First-principles data

When a lanthanum substitutional on cadmium (LaCd) in hawleyite (cadmium sulfide) is calculated with r2SCAN with HSE06 band edges (remark: a further charge may be stable; this method missed its lab check), the highest stable charge is 1 e and the lowest stable charge is 0.00 e.
We ran r2SCAN with HSE06 band edges on Se on C's site in 3C-SiC (space group F-43m) (remark: a further charge may be stable) and found that its highest stable charge is 2 e and its lowest stable charge is 0.00 e.
When a silver substitutional on zirconium (AgZr) in t-zirconia is calculated with DD-RSH-CAM, the highest stable charge is 1 e and the lowest stable charge is -3 e.
We ran r2SCAN with HSE06 band edges on Sn on Ga's site in zinc-blende GaAs (space group F-43m) (remark: this method missed its lab check) and found that its highest stable charge is 1 e and its lowest stable charge is 0.00 e.
When interstitial fluorine (F<sub>i</sub>) in hafnium oxide (HfO<sub>2</sub>) (space group No. 29) is calculated with HSE06 (remark: a lower state may be missing; this method missed its lab check), the highest stable charge is 1 e and the lowest stable charge is -1 e.
We ran DD-RSH-CAM on a tantalum substitutional on gallium (TaGa) in CuAu-ordered Ga<sub>0.5</sub>Al<sub>0.5</sub>As (space group No. 115) (ordered alloy) and found that its highest stable charge is 2 e and its lowest stable charge is 0.00 e.
When a barium substitutional on magnesium (BaMg) in magnesium aluminate spinel is calculated with DD-RSH-CAM (remark: a further charge may be stable), the highest stable charge is 4 e and the lowest stable charge is 0.00 e.
We ran HSE06 on interstitial ruthenium (Ru<sub>i</sub>) in zinc-blende indium phosphide (remark: a lower state may be missing; a charge may not be stable; this method missed its lab check) and found that its highest stable charge is 2 e.
When a silicon substitutional on tellurium (SiTe) in zinc telluride (ZnTe) (space group No. 216) is calculated with r2SCAN+rVV10 with HSE06 band edges (remark: a further charge may be stable), the highest stable charge is 0.00 e and the lowest stable charge is -2 e.
When interstitial Pd in wurtzite AlN (space group P63mc) is calculated with r2SCAN with HSE06 band edges (remark: a lower state may be missing; a charge may not be stable), the highest stable charge is 4 e and the lowest stable charge is -2 e.
When a phosphorus substitutional on oxygen (PO) in sinoite (disilicon dinitride oxide) is calculated with DD-RSH-CAM (remark: the carriers may be the host's own; a charge may not be stable; a further charge may be stable; this method missed its lab check), the highest stable charge is 3 e.
When an antimony substitutional on zinc (SbZn) in indium gallium zinc oxide (ZnInGaO<sub>4</sub>) (space group No. 160) is calculated with r2SCAN with HSE06 band edges (remark: a further charge may be stable), the highest stable charge is 3 e and the lowest stable charge is 0.00 e.